Computed values

non-crystalline SiO2 with 4.1 surface OH groups per square nanometer, reaction Mo(cht)(CO)3 → Mo(cht)(CO)2* + CO (Mo(cht)(CO)3 = tricarbonyl(cycloheptatriene)molybdenum) at a full inhibitor layer of bis(dimethylamino)dimethylsilane (bound by SiMe2(NMe2)2 + H* → SiC4H12N* + C2H7N; 2.1 per nm²), cell footprint 1.45 nm², gas pressure set to 10 Pa by transition-state theory on rev-vdW-DF2//r2SCAN+rVV10 (remark: not checked against measurements; an unconfirmed saddle; one patch of a glass that a learned potential made; other bonds change too; the slab has a lower form; with estimated vibrations) => log10 of the rate constant of the reaction from the adsorbed state in s⁻¹ (250 °C) -10.6
hydroxylated monoclinic ZrO2(-111), with 4.5 bridging OH per nm², carrying the product of O-H* + Ru(tmm)(CO)3 → O-Ru(CO)3(tmm·H)*, reaction Ru(CO)3(tmm·H)* + H2 → RuH(CO)3* + tmm·H2, cell footprint 1.33 nm², gas pressure set to 10 Pa by transition-state theory on HSE06-D3(BJ)//r2SCAN+rVV10 (remark: not checked against measurements; with estimated vibrations) => log10 of the rate constant of the reaction from the adsorbed state in s⁻¹ (250 °C) 0.5
β-Si3N4(0001) with 6.0 OH and 6.0 NH per nm², reaction N-H* + Mo(NMe2)4 → N-Mo(NMe2)3* + HNMe2 (Mo(NMe2)4 = tetrakis(dimethylamido)molybdenum), 1.50 nm² cell, gas at 10 Pa by transition-state theory on rev-vdW-DF2//r2SCAN+rVV10 (remark: this method missed its lab check on sticking probabilities; a higher saddle may lie on the way; an unconfirmed saddle; its electronic state is in doubt; the slab has a lower form; with estimated vibrations) => log10 of the rate constant of the reaction from the adsorbed state in s⁻¹ (250 °C) -2.8
clean (100) surface of copper, reaction aniline → C6H6N* + H* (by C-H scission), cell footprint 1.01 nm², gas pressure set to 10 Pa by transition-state theory on optB88-vdW//r2SCAN+rVV10 (remark: r2SCAN+rVV10 missed its lab check on sticking probabilities; with estimated vibrations) => log10 of the rate constant of the reaction from the adsorbed state in s⁻¹ (250 °C) 1.3
O-bound (ethylcyclopentadienyl)ruthenium fragment from the reaction of (EtCp)2Ru with surface O-H (byproduct EtCpH) on amorphous Ta2O5 having 4.7 OH per nm², reaction Ru(EtCp)* + H2 → RuH* + EtCpH, cell footprint 1.27 nm², gas pressure set to 10 Pa by transition-state theory on rev-vdW-DF2//r2SCAN+rVV10 (remark: not checked against measurements; a lower path may exist; one patch of a glass that a learned potential made; the adsorbed molecule has a nearly broken bond; the saddle covers only part of the step; the slab has a lower form; with estimated vibrations) => log10 of the rate constant of the reaction from the adsorbed state in s⁻¹ (250 °C) 0.4
clean (0001) surface of ruthenium, reaction HfCp2Cl2 → C10H9Cl2Hf* + H* (by C-H scission; HfCp2Cl2 = dichlorobis(cyclopentadienyl)hafnium) at a full inhibitor layer of acetic acid (bound by AcOH → C2H3O2* + ½ H2; 7.6 per nm²), cell footprint 1.57 nm², gas pressure set to 10 Pa by transition-state theory on optB88-vdW//r2SCAN+rVV10 (remark: not checked against measurements; a surface atom is drawn up, over an unknown barrier; from a constrained structure, not a true saddle; with estimated vibrations) => log10 of the rate constant of the reaction from the adsorbed state in s⁻¹ (250 °C) -41.9
amorphous Si2N2O slab bearing NH2 (1.7 nm⁻²), OH (3.4 nm⁻²) and NH (3.4 nm⁻²), reaction N-H* + Si2H6 → N-SiH3* + SiH4, cell footprint 1.18 nm², gas pressure set to 10 Pa by transition-state theory on ωB97M-V//r2SCAN+rVV10 (remark: r2SCAN+rVV10 missed its lab check on sticking probabilities; its edge-sharing tetrahedra may be unusually reactive; one patch of a glass that a learned potential made; the slab has a lower form; with estimated vibrations) => log10 of the rate constant of the reaction from the adsorbed state in s⁻¹ (250 °C) -4.8
clean (110) surface of tungsten, reaction SiMe2(nOct)(NMe2) → SiMe2(nOct)* + NMe2* (SiMe2(nOct)(NMe2) = (dimethylamino)dimethyl(octyl)silane), cell footprint 1.48 nm², gas pressure set to 10 Pa by transition-state theory on optB88-vdW//r2SCAN+rVV10 (remark: r2SCAN+rVV10 missed its lab check on sticking probabilities; a lower path may exist; crowded by its periodic images; with estimated vibrations) => log10 of the rate constant of the reaction from the adsorbed state in s⁻¹ (250 °C) 3.5
non-crystalline HfO2 with 6.7 surface OH groups per square nanometer, reaction OH* + BuSH → SBu* + H2O (BuSH = butanethiol), cell footprint 1.19 nm², gas pressure set to 10 Pa by transition-state theory on HSE06-D3(BJ)//r2SCAN+rVV10 (remark: r2SCAN+rVV10 missed its lab check on sticking probabilities; a lower path may exist; one patch of a glass that a learned potential made; with estimated vibrations) => log10 of the rate constant of the reaction from the adsorbed state in s⁻¹ (250 °C) 8.4
TiN(111), with a full layer of O in the places of the next N, and H on one O in three, reaction butanal → C4H7O* + H* (by C-H scission), 0.93 nm² cell, gas at 10 Pa by transition-state theory on rev-vdW-DF2//r2SCAN+rVV10 (remark: this method missed its lab check on sticking probabilities; a lower path may exist; with estimated vibrations) => log10 of the rate constant of the reaction from the adsorbed state in s⁻¹ (250 °C) -19.6
amorphous Al2O3 with 7.2 OH per nm², reaction O-H* + Ru(EtCp)2 → O-Ru(EtCp)* + EtCpH (Ru(EtCp)2 = bis(ethylcyclopentadienyl)ruthenium) at a full inhibitor layer of aniline (bound by aniline + OH* → C6H6N* + H2O; 4.5 per nm²), 1.11 nm² cell, gas at 10 Pa by transition-state theory on rev-vdW-DF2//r2SCAN+rVV10 (remark: not checked against measurements; from a constrained structure, not a true saddle; one patch of a glass that a learned potential made; the slab has a lower form; with estimated vibrations) => log10 of the rate constant of the reaction from the adsorbed state in s⁻¹ (250 °C) -77.6
non-crystalline TiO2 with 4.1 surface OH groups per square nanometer, reaction C4H12NSi* + H2O → C4H13NOSi + H* at a full inhibitor layer of bis(dimethylamino)dimethylsilane (bound by SiMe2(NMe2)2 + H* → SiC4H12N* + C2H7N; 2.0 per nm²), cell footprint 1.46 nm², gas pressure set to 10 Pa by transition-state theory on optB88-vdW//r2SCAN+rVV10 (remark: r2SCAN+rVV10 missed its lab check on layers' densities and losses; one patch of a glass that a learned potential made; with estimated vibrations) => log10 of the rate constant of the reaction from the adsorbed state in s⁻¹ (250 °C) 1.3
disordered RuO2 layer on Ru(0001), with 3.8 OH per nm² (a model of ruthenium's native oxide), reaction SiMe2(NMe2)2 → SiMe2(NMe2)* + NMe2* (SiMe2(NMe2)2 = bis(dimethylamino)dimethylsilane), 1.57 nm² cell, gas at 10 Pa by transition-state theory on optB88-vdW//r2SCAN+rVV10 (remark: r2SCAN+rVV10 missed its lab check on sticking probabilities; includes a change of the surface's moments; includes a rearrangement of the surface; its electronic state is in doubt; one patch of a glass that a learned potential made; with estimated vibrations) => log10 of the rate constant of the reaction from the adsorbed state in s⁻¹ (250 °C) 2.4
bare Co(0001), reaction [C5H7O2]* + Hf(NMe2)4 → NMe2* + [C5H7O2]Hf(NMe2)3* (Hf(NMe2)4 = tetrakis(dimethylamido)hafnium) at a full inhibitor layer of acetylacetone (enol) (bound by Hacac → C5H7O2* + ½ H2; 2.7 per nm²), 1.47 nm² cell, gas at 10 Pa by transition-state theory on rev-vdW-DF2//r2SCAN+rVV10 (remark: not checked against measurements; a higher saddle may lie on the way; an unconfirmed saddle; with estimated vibrations) => log10 of the rate constant of the reaction from the adsorbed state in s⁻¹ (250 °C) -16.3
a-WO3 with 4.1 OH/nm² (W native oxide model), reaction Ru(dmpd)2 → C14H21Ru* + H* (by C-H scission; Ru(dmpd)2 = bis(2,4-dimethylpentadienyl)ruthenium), cell footprint 1.46 nm², gas pressure set to 10 Pa by transition-state theory on HSE06-D3(BJ)//r2SCAN+rVV10 (remark: r2SCAN+rVV10 missed its lab check on sticking probabilities; a higher saddle may lie on the way; an unconfirmed saddle; an upper limit; one patch of a glass that a learned potential made; with estimated vibrations) => log10 of the rate constant of the reaction from the adsorbed state in s⁻¹ (250 °C) -5.1